Computed values

Within DFT (PBE), V3GeS4O in P-6m2 is found to have a volume of 17.2 A^3/atom.